Simulation summary

a-InGaZnO4 obtained at a quenching rate of 270 K ps⁻¹, In atom (bonded to 6 O; 3.83 Å from the defect) at interstitial H (charge -1; as a hydroxyl; nearest metals Zn at 2.4 Å, Ga at 2.4 Å, Ga at 2.8 Å, Ga at 3.4 Å and Ga at 3.6 Å) by r²SCAN (remark: not checked against measurements; a learned potential made the glass; metals trap two of the electrons, and in HSE06 such forms are almost never as stable as charge +1; includes a lasting rearrangement of the glass; without the cell's charged background, about 0.2 eV higher per unit of positive charge; with the core hole its sign may differ) => In 1s binding energy shift in the initial-state approximation, relative to the In mean in the pristine film -0.77 eV, initial-state chemical shift of the In 1s XPS binding energy from the same atom's defect-free value -0.20 eV
amorphous SiO2 surface carrying 4.1 × 10¹⁴ OH/cm², band of the antisymmetric Si-O stretch of O bonded to two Si (one mode per cell) at the reacting site before the step O-SiHCl2* + H2O → O-SiHCl(OH)* + HCl (earlier: SiHCl3 binds at O-H and loses Cl as HCl), 1.5 nm² surface cell by rev-vdW-DF2 (remark: such values missed their lab check in r2SCAN+rVV10; one small patch, and a learned potential made the glass) => ω_harm 1104 cm⁻¹